Computed values

Crystal, Space group, System, Method, Strain averaged over the two transverse directions [%]
MoP, P-6m2, +1.6% uniaxial strain along [0001], DFT-PBEsol, -0.520